Calculated properties

Calculations on AuGa3 (Amm2) with optB86b-vdW yield an electronic DOS in a window of about ±0.2 eV centered on the Fermi energy of 0.362 states/eV per atom and a Fermi-surface average of vF of 10.34 10⁵ m/s.

Calculations on Sn6C5Ge (P3m1) (at 4 GPa) with LDA yield an a-axis length of 3.547 Å, a unit-cell edge length c of 18.32 Å, a calculated density of 7.029 g/cm3, an average nearest-neighbor distance of 2.184 Å, a minimum first-shell distance around C of 2.146 Å and a d_max from C to its first coordination shell of 2.165 Å.

With r2SCAN, we obtain for Mg2SnSe3 (P-3m1) a V/N of 22.9 Å^3/atom.

Calculations on WMo3N2 (C2/m) with LDA yield a V/N of 11.7 Å^3/atom.